* gaseous RuF5⁻, quintet, anion of: ruthenium pentafluoride: ωB97X-D3(BJ) (remark: a ground state's spin is unsure) Hirshfeld charge on the Ru atom 0.76 e, least positive Hirshfeld charge on one F atom -0.40 e, most positive Hirshfeld charge on one F atom -0.34 e, Hirshfeld spin population on the Ru atom 3.06, lowest Hirshfeld spin population on one F atom 0.16, highest Hirshfeld spin population on one F atom 0.31
* shorted FeCAP made of (001)-oriented Pca21 HfO2 and (111)-oriented, carbon-terminated TaC electrodes, 8 cation planes thick, rock-salt TaC strained to fit the film, single domain, polarization counted from cubic fluorite, planes counted from the interface that the polarization points away from: r2SCAN+rVV10 (remark: not checked against measurements; an electrode reconstructed; an interface reacted) mean cation Bader charge in cation plane 1 2.56 e, mean cation Bader charge in cation plane 2 2.65 e, mean cation Bader charge in cation plane 3 2.65 e, mean cation Bader charge in cation plane 4 2.65 e, mean cation Bader charge in cation plane 5 2.66 e, mean cation Bader charge in cation plane 6 2.65 e
* the aqueous oxidation of the Si-C bond of Si(OSiH3)3-CH3 (a cluster model of a low-k organosilicate) by peracetic acid, 3 further explicit waters, etchant at 1 mol/L, multistep oxidation: LC-ωPBE-D3(BJ)/SMD//B3LYP-D4 (remark: this method missed its lab check) Gibbs energy of the reactant complex relative to the separated reactants (25 °C) 24.8 kJ/mol, Gibbs energy of the intermediate relative to the separated reactants (adduct, 25 °C) 95.3 kJ/mol, Gibbs energy of the second transition state relative to the separated reactants (C-O forms, Si-C breaks, O-O breaks and H transfer, 25 °C) 192.0 kJ/mol, Gibbs energy of the product complex relative to the separated reactants (25 °C) -311.4 kJ/mol
* gaseous ScCl2(NHMe), name: dichloro(methylamido)scandium: ωB97M-V//ωB97X-D3(BJ) (remark: not checked against measurements) vertical ionization energy 9.42 eV, adiabatic ionization energy 8.70 eV, vertical electron affinity 0.82 eV, adiabatic electron affinity 1.10 eV, anion vertical detachment energy 1.30 eV
* RuCl(CO)3* → Ru(CO)3* + Cl* on Ru(0001): rev-vdW-DF2 (remark: this method missed its lab check) activation barrier from the adsorbed reactant 0.02 eV
* Al2O3 film on the Al0.25Ga0.75N(0001) substrate, N atom (bonded to 2 Al at 1.90 to 1.92 Å and 2 Ga at 1.96 to 1.97 Å; 6.1 Å into the Al0.25Ga0.75N from the interface at the N face (000-1) of Al0.25Ga0.75N) in a stack: HSE06 (remark: one small model of the interface; the glass has partly ordered) intrinsic-atomic-orbital (IAO) charge of N (ground state) -0.96 e
* sinoite (disilicon dinitride oxide), hydrogen–hydrogen complex (H_i–H_i), charge 0, atom: N with 3 Si at 1.71 to 1.72 Å, 4.5 Å from the defect: PBEsol ΔSCF on r2SCAN geometries (remark: such values missed their lab check) core-level N 1s binding-energy shift (relative to the perfect crystal) -0.06 eV
* oxygen vacancy in amorphous indium–gallium–zinc oxide (In:Ga:Zn atomic ratio 3:2:1), 174-atom model no. 3, E_F = E_CBM, chemical potential from ½O2: HSE06 (remark: a learned potential made the glass; not checked against measurements; corrected for the glass's own relaxation) lowest formation energy plus long-range migration barrier (charge +2) 3.06 eV
* AlN(0001) with every outermost Al singly capped (NH2:NH3 = 3:1), after adsorptive uptake of 1.0 HF nm⁻², surface unit cell of 1.00 nm²: HSE06//r2SCAN+rVV10 (remark: the polar slab has an unscreened field) shift of the vacuum level from the unmodified surface (against the potential deep in the slab) 0.04 eV
* clean amorphous HfO2, reaction HfCl4 → HfCl3* + Cl*, 10 Pa gas pressure, 1.19 nm² cell: transition-state theory on rev-vdW-DF2//r2SCAN+rVV10 (remark: this method missed its lab check on sticking probabilities; an unconfirmed saddle; one patch of a glass that a learned potential made; other bonds change too; with estimated vibrations) log10 of the reverse rate constant in s⁻¹ (250 °C) 9.9
* a-SiO2 with CH3 bonded to surface Si at 4.1 groups/nm², C atom (bonded to 3 H and O; C-O 1.43 Å; one of 2 alike) of intact adsorbed Hf(OMe)4, adsorbed at a surface density of 0.69 × 10¹⁴ per cm²: HSE06 ΔSCF on r2SCAN+rVV10 geometries (remark: not checked against measurements; one small patch, and a learned potential made the glass) core-level C 1s binding-energy shift (relative to C bonded to 3 H and O in gaseous Hf(OMe)4) -0.36 eV
* otherwise H-covered Si(110), band of the bend of SiH bonded to three Si (6 modes per cell) at the reacting site after the step SiH2Cl2(g) → SiHCl2* + H* (at two bonded surface atoms (bare Si and bare Si)), 1.3 nm² cell: PBEsol (remark: not checked against measurements; the product may have lower forms) infrared intensity (per cell, field normal to the surface) 3.0 km/mol
* hexagonal WRh3 (P6_3/mmc), single-crystalline, specularity parameter p = 0, average over crystal orientations: r2SCAN + a Boltzmann size-effect model (remark: not checked against measurements; its bulk resistivity comes from a calculation that missed its lab check) thin-film resistivity at 295 K (5 nm thick) 33.6 μΩ cm, thin-film resistivity at 295 K (10 nm thick) 27.6 μΩ cm, thin-film resistivity at 295 K (20 nm thick) 24.5 μΩ cm, thin-film resistivity at 295 K (50 nm thick) 22.6 μΩ cm
* amorphous In-Zn-O with In:Zn = 1:5, O atom (neighbours Zn at 1.97 Å (which has 4 O), In at 2.13 Å (4 O), Zn at 2.23 Å (5 O), In at 2.23 Å (4 O); 2.23 Å from the defect) at an O vacancy (charge +1; the missing O was bonded to 3 In; nearest metals In at 2.0 Å, In at 2.0 Å, In at 2.2 Å, Zn at 3.2 Å and Zn at 3.2 Å): r2SCAN (remark: a learned potential made the glass; it may ionize in a larger cell; this form is never the stable one in HSE06) net s spin on the atom (in its PAW sphere) 0.007 electrons, net p spin on the atom (in its PAW sphere) 0.057 electrons
* uncovered (110) face of molybdenum, Cl atom (bonded to 3 Mo of the surface; one of 3 alike) of reacted GaCl3 (split into Ga (on Mo) and 3 × Cl (on Mo)), adsorbed at a surface density of 0.89 × 10¹⁴ per cm²: r2SCAN on r2SCAN+rVV10 geometries (remark: other products may be lower) Bader charge of Cl (ground state) -0.64 e, Bader charge of Cl (with the core hole, counting its charge) -0.12 e, adsorbate's gain of Bader electrons with the core hole (which overstates the charge transfer) 0.58, range of the initial-state Cl 2p3/2 shifts over the like atoms (highest less lowest) 0.12 eV
* oxygen vacancy near the a-Al2O3/a-SiO2 interface, 6.1 Å into the amorphous SiO2 from interface 1, total charge 0, reaction: among the atoms of Si-Si + H2, a step that breaks H-H and forms Si-H and Si-H: HSE06 + transition-state theory with a kT/h prefactor (remark: one path at one site in one model; a more direct path may be much lower; may include a change elsewhere in the stack; not checked against measurements) log10 of the zero-point-corrected forward rate per second (at 125 °C) -0.5, log10 of the zero-point-corrected forward rate per second (at 400 °C) 5.2, log10 of the zero-point-corrected reverse rate per second (at 125 °C) -36.5, log10 of the zero-point-corrected reverse rate per second (at 400 °C) -16.1
* Pd on Pt's site beside a vacancy of Se in free-standing monolayer 1T-PtSe2: r2SCAN+rVV10 most stable charge with Fermi level in mid gap 0.00 e
* crystalline Si3Ge (P-4m2) with 3.8×10²⁰ cm⁻³ of Al impurities at 1.04% Si-site occupancy, ordered alloy, periodic array of neutral dopants, site beside 2 Si and 2 Ge, at the undoped r2SCAN lattice, site symmetry mm2, no spin-orbit coupling: TASK on r2SCAN geometries (remark: the same calculation in HSE06 missed its lab check; another form is close in energy, and other methods may prefer it) calculated change in the band gap (undoped host with as many holes in jellium) 0.008 eV, optical effective mass (undoped host with as many holes in jellium) 0.295 m_e, unscreened plasma energy (undoped host with as many holes in jellium) 1.33 eV
* the gas-phase ligand exchange Co(CH2CHCH2)(CO)3 + Al(CH3)2Cl → CoCl(CO)3 + Al(CH2CHCH2)(CH3)2: ωB97X-D3(BJ) Co-C distance (reacting bond in the first reactant) 1.99 Å, Co-C Mayer bond order (reacting bond in the first reactant) 1.93, Hirshfeld charge on the Co in the first reactant -0.02 e, Al-Cl distance (reacting bond in the second reactant) 2.11 Å, Al-Cl Mayer bond order (reacting bond in the second reactant) 1.14, Hirshfeld charge on the Al in the second reactant 0.58 e
* Ge dangling bond (backed by two Si and one Ge) with added H near the interface of SiO2 on relaxed Si0.5Ge0.5(001), 0.5 Å deep in Si0.5Ge0.5, measured from interface 2: r2SCAN (remark: one site in one model; shallow levels aren't counted; a lower structure may be missing) stable charge across the gap of Si0.5Ge0.5 0.00 e
* 4H-silicon carbide, substitutional ruthenium on the silicon site, lowest-energy configuration for each charge state: HSE06 (remark: not checked against measurements) relaxation volume (charge +1, Fermi level at the valence band top) 4.3 Å³, relaxation volume (charge +1, Fermi level at the conduction band bottom) 4.7 Å³, slope of the formation energy with tensile biaxial strain in the (001) plane (charge +1, Fermi level at the valence band top) -147 meV/%, slope of the formation energy with tensile strain under uniaxial stress along [100] (charge +1, Fermi level at the valence band top, minimum over orientations) -62 meV/%, slope of the formation energy with tensile strain under uniaxial stress along [100] (charge +1, Fermi level at the valence band top, maximum over orientations) -49 meV/%
* Te-substituted rutile TiO2 (2 Te_Ti per 8-f.u. cell), monodomain at 0 K under constant strain, modeled by a single stress-free quasirandom cell in Cm, axes of the ideal rutile parent with a ≤ b: PBEsol (remark: the same calculation in r2SCAN+rVV10 missed its lab check; seems to include a switch that may be irreversible; the cell is polar, so this may be a frozen ferroelectric's response; undoped rutile TiO2 comes out much too soft) permittivity between fields of ±1 MV/cm (along b) 254, polarization induced by 1 MV/cm (along b, in the stiffer sense) 17.32 μC/cm², energy density stored at 1 MV/cm (along b, in the stiffer sense) 7.95 J/cm³, polarization induced by 1 MV/cm (along b, in the softer sense) 27.47 μC/cm², energy density stored at 1 MV/cm (along b, in the softer sense) 8.83 J/cm³
* a-Ga-Zn-O (Ga:Zn = 1:5) containing an H_i defect, total charge +1, hydroxyl O with neighbours Ga (1.84 Å) and Zn (2.03 Å), 1.68 Å between H and the next O: r2SCAN (remark: a learned potential made the glass; this method's wavenumbers just missed their lab check) harmonic O-H stretch wavenumber 3225 cm-1, O-H bond length 0.987 Å, Bader charge of H 0.62 e
* amorphous InGaZnO4 (cooled at 3 K/ps), Ga atom (bonded to 5 O; 3.63 Å from the defect) at an O vacancy (charge 0; the missing O was bonded to 2 Ga and 1 Zn; nearest metals Zn at 1.4 Å, Ga at 1.6 Å, Ga at 2.6 Å, Ga at 3.2 Å and Zn at 3.5 Å): r2SCAN (remark: such values missed their lab check; a learned potential made the glass) quadrupole coupling C_Q of ⁷¹Ga -12.5 MHz, field-gradient asymmetry η 0.69
* clean (110) facet of W, reaction MoO2Cl2 → MoO2Cl* + Cl* at a full inhibitor layer of acetic acid (bound by AcOH → C2H3O2* + ½ H2; 7.4 per nm²), less one molecule per cell,, 1.48 nm² surface unit cell: rev-vdW-DF2//r2SCAN+rVV10 (remark: not checked against measurements; a product has no bond to the surface, and might desorb; the inhibitors move aside, over an unknown barrier) reaction energy (from the separated reactants to the adsorbed products) 0.49 eV
* aqueous cleavage of the Si-O bond of Si(OPO(OH)2)(OSiH3)2-OSiH3 (a cluster model of SiO2) by HF, plus 3 explicit H2O, etchant conc. 1 M, proceeding associatively: LC-ωPBE-D3(BJ)/SMD//B3LYP-D4 (remark: this method missed its lab check) Gibbs energy of the reactant complex relative to the separated reactants (25 °C) -4.7 kJ/mol, Gibbs energy of the first transition state relative to the separated reactants (Si-F forms and H transfer, 25 °C) 34.6 kJ/mol, Gibbs energy of the first intermediate relative to the separated reactants (adduct, 25 °C) 9.3 kJ/mol, Gibbs energy of the second transition state relative to the separated reactants (H transfer, 25 °C) 20.9 kJ/mol, Gibbs energy of the second intermediate relative to the separated reactants (adduct, 25 °C) 21.5 kJ/mol, Gibbs energy of the third transition state relative to the separated reactants (Si-O breaks, 25 °C) 28.5 kJ/mol
* baddeleyite (zirconia), substitutional rhenium on the zirconium site, total magnetic moment 2 μB for q = +1 and 3 μB for q = 0: HISS (remark: a lower electronic state was found; such barriers missed their lab check, and real ones can be far lower) classical capture barrier from the configuration-coordinate curves (electron capture at charge +1) 0.20 eV, Marcus capture barrier (electron capture at charge +1) 0.20 eV
* a free-standing (100) film of 8 cation layers cut from tetragonal (P42/nmc) Hf0.5Zr0.5O2, indexed on a 3.6 × 3.6 × 5.2 Å cell, Hf and Zr in alternate planes, with 3 × (O replaced by 2 F) on each face per 37 Å² cell: r2SCAN on r2SCAN+rVV10 geometries (remark: not checked against measurements; it may have no barrier to the lower form; rough, as the bare film leaves this phase; only metastable) energy change from the bare film (per O replaced by 2 F, taking up HF and giving off H2O, negative if favorable) -1.747 eV
* hexagonal WC (tungsten carbide) (P-6m2), unsupported 4.97-nm-thick nanosheet with (0001) faces, made, 35 atomic layers, symmetric W termination: PBEsol on rescaled r2SCAN geometries (remark: not checked against measurements) excess energy over the bulk crystal (0 K, surplus atoms referred to W metal) 0.094 eV/atom, excess energy per nominal surface area (0 K, surplus atoms referred to W metal) 3.63 J/m²
* CdS (P63mc), slip by 1/3[1-100] on (0001), in the glide set, under 2% compressive biaxial strain in the plane: r2SCAN slip vector length 2.356 Å
* polar orthorhombic (Pca21) HfO2 with Ce on 6.25% of the cation sites, (001) film at -3% biaxial strain, one quasi-random Hf30Ce2O64 cell: r2SCAN+rVV10 (remark: not checked against measurements) mean static permittivity (at fixed strain) 20.3, static permittivity normal to the film (at fixed strain) 22.0, mean optical permittivity 4.90, static permittivity along the long axis a (at fixed strain) 17.9, static permittivity along b (at fixed strain) 21.0, static permittivity along the polar axis c (at fixed strain) 22.0
* α-Al2O3 (R-3c), Ge on Al's site, charge -3, Ge relaxed off the site, no free-carrier scattering, 1e20 defects/cm³, 300 K, relaxation-time approximation: r2SCAN + T-matrix and Boltzmann transport (remark: this method missed its lab check on dopants that give free carriers; the defect's scattering is probably a little low; may not be converged in the phonon mesh) phonon frequency (below which 50% of the heat is carried) 3.9 THz, phonon mean free path (below which 50% of the heat is carried) 37 nm